DFT results

interface between crystalline Ir3Ni and a-HfO2, with 2 interfacial O atoms per nm²; DFT (r2SCAN) (remark: a learned potential made the glass); vacuum work function of the separated metal slab 5.868 eV; unrelaxed work of separation 1.706 J m-2
interface between largely disordered Cd3Al and a-Al2O3, with 7 interfacial O atoms per nm²; DFT (r2SCAN) (remark: a learned potential made the glass); vacuum work function of the separated metal slab 4.765 eV
interface between crystalline TaN and a-ZrO2, with 4.5 interfacial O atoms per nm²; DFT (r2SCAN) (remark: a learned potential made the glass); vacuum work function of the separated metal slab 6.284 eV
interface between largely disordered Sr and a-HfSiO4, with 7 interfacial O atoms per nm²; DFT (r2SCAN) (remark: a learned potential made the glass); vacuum work function of the separated metal slab 2.699 eV
interface between crystalline Ta3Tl and a-Al2O3; DFT (r2SCAN) (remark: a learned potential made the glass); vacuum work function of the separated metal slab 4.345 eV; unrelaxed work of separation 2.652 J m-2
interface between crystalline V3ZrN4 and a-ZrO2, with 7 interfacial O atoms per nm²; DFT (r2SCAN) (remark: a learned potential made the glass); vacuum work function of the separated metal slab 5.304 eV
interface between largely disordered Pb3Al and a-ZrO2; DFT (r2SCAN) (remark: a learned potential made the glass); vacuum work function of the separated metal slab 3.951 eV; unrelaxed work of separation 0.756 J m-2
interface between crystalline Mo3AlN4 and a-HfO2, with 7 interfacial O atoms per nm²; DFT (r2SCAN) (remark: a learned potential made the glass); vacuum work function of the separated metal slab 5.120 eV
interface between crystalline NbScN2 and a-ZrO2, with 7 interfacial O atoms per nm²; DFT (r2SCAN) (remark: a learned potential made the glass); vacuum work function of the separated metal slab 4.700 eV
crystalline AlW on amorphous Al2O3 with 4.5 O/nm² between them; DFT (r2SCAN) (remark: a learned potential made the glass); vacuum work function of the separated metal slab 4.644 eV; unrelaxed work of separation 2.305 J m-2
crystalline HfTiC2 on amorphous HfO2; DFT (r2SCAN) (remark: a learned potential made the glass); vacuum work function of the separated metal slab 4.089 eV; unrelaxed work of separation 1.974 J m-2
interface between crystalline NbZrN2 and a-Al2O3; DFT (r2SCAN) (remark: a learned potential made the glass); vacuum work function of the separated metal slab 2.516 eV; unrelaxed work of separation 1.709 J m-2
ReTi on amorphous Al2O3; DFT (r2SCAN) (remark: a learned potential made the glass); vacuum work function of the separated metal slab 3.479 eV; unrelaxed work of separation 3.506 J m-2
crystalline W3AlC4 on amorphous ZrO2 with 4.5 O/nm² between them; DFT (r2SCAN) (remark: a learned potential made the glass); vacuum work function of the separated metal slab 5.284 eV
interface between crystalline TaZrN2 and a-HfSiO4, with 4.5 interfacial O atoms per nm²; DFT (r2SCAN) (remark: a learned potential made the glass); vacuum work function of the separated metal slab 5.001 eV
interface between crystalline ZrAlN2 and a-ZrO2; DFT (r2SCAN) (remark: a learned potential made the glass); vacuum work function of the separated metal slab 3.061 eV; unrelaxed work of separation 3.097 J m-2